Calculated properties

Task: estimate the HSE06 result for monoclinic Al4SnO7 in C2/c.
Answer: calculated E_gap 4.03 eV

Task: estimate the r2SCAN+rVV10 result for monoclinic K8Pb3MgCl16 in C2/m.
Answer: incompressibility 22 GPa